{"formula": "rock salt Ga0.75Sc0.25N with Y on 16.7% of the cation sites", "case": "stress-free, one quasi-random Ga28Sc12Y8N48 cell", "xc": "DFT-PBEsol", "remark": "the same calculation in r2SCAN+rVV10 missed its lab check", "energy relative to the wurtzite phase [meV per formula unit]": 255.6}
{"formula": "cubic zinc-blende AlN with 25% of the cations substituted by In", "case": "fully relaxed, single Al₃₆In₁₂N₄₈ SQS", "xc": "DFT (r2SCAN)", "remark": "not checked against measurements", "energy relative to the wurtzite phase [meV per formula unit]": -17.9}
{"formula": "ZnO in the flat-layer P6_3/mmc-type hexagonal structure (planarity imposed), with Li on 4.17% and Ga on 4.17% of cation sites", "case": "fully relaxed, single Zn₄₄Li₂Ga₂O₄₈ SQS", "xc": "DFT-PBEsol", "remark": "not checked against measurements", "energy relative to the wurtzite phase [meV per formula unit]": 109.5}
{"formula": "rock-salt GaN doped with 25 at.% Dy (cation basis)", "case": "fully relaxed, single Ga₃₆Dy₁₂N₄₈ SQS", "xc": "HSE06 on r²SCAN+rVV10 geometries", "remark": "the same calculation in r2SCAN+rVV10 missed its lab check", "energy relative to the wurtzite phase [meV per formula unit]": 591.3}
{"formula": "rock salt Al0.83Sc0.17N with Lu on 8.33% of the cation sites", "case": "stress-free, one quasi-random Al36Sc8Lu4N48 cell", "xc": "HSE06 on r²SCAN+rVV10 geometries", "remark": "the same calculation in r2SCAN+rVV10 missed its lab check", "energy relative to the wurtzite phase [meV per formula unit]": 211.7}
{"formula": "AlN in the flat-layer P6_3/mmc-type hexagonal structure (planarity imposed), with Ca on 4.17% and Si on 4.17% of cation sites", "case": "fully relaxed, single Al₄₄Ca₂Si₂N₄₈ SQS", "xc": "DFT (LDA)", "remark": "not checked against measurements", "energy relative to the wurtzite phase [meV per formula unit]": 199.7}
{"formula": "cubic zinc-blende GaN with 16.7% of the cations substituted by Ca and 8.33% by Ta", "case": "fully relaxed, single Ga₃₆Ca₈Ta₄N₄₈ SQS", "xc": "HSE06 on r²SCAN+rVV10 geometries", "remark": "not checked against measurements", "energy relative to the wurtzite phase [meV per formula unit]": 95.6}
{"formula": "zinc blende GaN with Sc on 50% of the cation sites", "case": "stress-free, one quasi-random Ga24Sc24N48 cell", "xc": "DFT (LDA)", "remark": "not checked against measurements", "energy relative to the wurtzite phase [meV per formula unit]": 96.7}
{"formula": "Al₀.₇₅Sc₀.₂₅N constrained to the flat-layered hexagonal structure and containing 6.25% Mg on a cation basis plus compensating V_N on 2.08% of the N sublattice", "case": "fully relaxed, single Al₃₃Sc₁₂Mg₃N₄₇ SQS", "xc": "DFT (r2SCAN)", "remark": "not checked against measurements", "energy relative to the wurtzite phase [meV per formula unit]": 91.2}
{"formula": "layered hexagonal (held flat) Ga0.75Sc0.25N with Gd on 4.17% of the cation sites", "case": "stress-free, one quasi-random Ga34Sc12Gd2N48 cell", "xc": "HSE06 on r²SCAN+rVV10 geometries", "remark": "not checked against measurements", "energy relative to the wurtzite phase [meV per formula unit]": 257.2}
{"formula": "zinc blende AlN with Sc on 25% of the cation sites", "case": "stress-free, one quasi-random Al36Sc12N48 cell", "xc": "r²SCAN+rVV10", "remark": "not checked against measurements", "energy relative to the wurtzite phase [meV per formula unit]": 32.5}
{"formula": "rock-salt GaN doped with 4.17 at.% Sc (cation basis)", "case": "fully relaxed, single Ga₄₆Sc₂N₄₈ SQS", "xc": "DFT-PBEsol", "remark": "the same calculation in r2SCAN+rVV10 missed its lab check", "energy relative to the wurtzite phase [meV per formula unit]": 781.7}
{"formula": "layered hexagonal (held flat) GaN with Nd on 33.3% of the cation sites", "case": "stress-free, one quasi-random Ga32Nd16N48 cell", "xc": "HSE06 on r²SCAN+rVV10 geometries", "remark": "not checked against measurements", "energy relative to the wurtzite phase [meV per formula unit]": 288.2}
{"formula": "planar-constrained hexagonal h-Al₀.₇₅Sc₀.₂₅N with 2.08% of the cations replaced by B", "case": "fully relaxed, single Al₃₅Sc₁₂BN₄₈ SQS", "xc": "DFT (LDA)", "remark": "not checked against measurements", "energy relative to the wurtzite phase [meV per formula unit]": 76.7}
{"formula": "cubic zinc-blende GaN with 25% of the cations substituted by Y", "case": "fully relaxed, single Ga₃₆Y₁₂N₄₈ SQS", "xc": "DFT (LDA)", "remark": "not checked against measurements", "energy relative to the wurtzite phase [meV per formula unit]": 72.8}
{"formula": "planar-constrained hexagonal h-Ga₀.₇₅Sc₀.₂₅N with 4.17% of the cations replaced by B", "case": "fully relaxed, single Ga₃₄Sc₁₂B₂N₄₈ SQS", "xc": "r²SCAN+rVV10", "remark": "not checked against measurements", "energy relative to the wurtzite phase [meV per formula unit]": 252.6}
{"formula": "planar-constrained hexagonal h-Ga₀.₇₅Sc₀.₂₅N with 8.33% of the cations replaced by Al", "case": "fully relaxed, single Ga₃₂Sc₁₂Al₄N₄₈ SQS", "xc": "DFT (LDA)", "remark": "not checked against measurements", "energy relative to the wurtzite phase [meV per formula unit]": 234.3}
{"formula": "zinc blende AlN with Zn on 6.25% of the cation sites and W on 2.08% of the cation sites", "case": "stress-free, one quasi-random Al44Zn3WN48 cell", "xc": "HSE06 on r²SCAN+rVV10 geometries", "remark": "not checked against measurements", "energy relative to the wurtzite phase [meV per formula unit]": 33.7}
{"formula": "planar-constrained layered hexagonal phase of AlN with lanthanum occupying entire c-axis columns at a cation fraction of 8.33%", "case": "σ = 0, Al₄₄La₄N₄₈ supercell", "xc": "HSE06 on r²SCAN+rVV10 geometries", "remark": "not checked against measurements", "energy relative to the wurtzite phase [meV per formula unit]": 293.2}
{"formula": "cubic zinc-blende ZnO with 4.17% of the cations substituted by Mg", "case": "fully relaxed, single Zn₄₆Mg₂O₄₈ SQS", "xc": "DFT-PBEsol", "remark": "not checked against measurements", "energy relative to the wurtzite phase [meV per formula unit]": 15.0}
{"formula": "planar-constrained hexagonal h-Ga₀.₇₅Sc₀.₂₅N with 16.7% of the cations replaced by Gd", "case": "fully relaxed, single Ga₂₈Sc₁₂Gd₈N₄₈ SQS", "xc": "DFT (LDA)", "remark": "not checked against measurements", "energy relative to the wurtzite phase [meV per formula unit]": 159.3}
{"formula": "calcium and tantalum co-doped GaN, rocksalt phase, at 25% and 12.5% of the cation sites, respectively", "case": "fully relaxed, single Ga₃₀Ca₁₂Ta₆N₄₈ SQS", "xc": "r²SCAN+rVV10", "remark": "this method missed its lab check", "energy relative to the wurtzite phase [meV per formula unit]": 261.8}
{"formula": "rock salt AlN with Zn on 12.5% of the cation sites and compensating vacancies on 4.17% of the N sites", "case": "stress-free, one quasi-random Al42Zn6N46 cell", "xc": "DFT (LDA)", "remark": "the same calculation in r2SCAN+rVV10 missed its lab check", "energy relative to the wurtzite phase [meV per formula unit]": 238.1}
{"formula": "rock-salt AlN doped with 41.7 at.% In (cation basis)", "case": "fully relaxed, single Al₂₈In₂₀N₄₈ SQS", "xc": "DFT (LDA)", "remark": "the same calculation in r2SCAN+rVV10 missed its lab check", "energy relative to the wurtzite phase [meV per formula unit]": 493.1}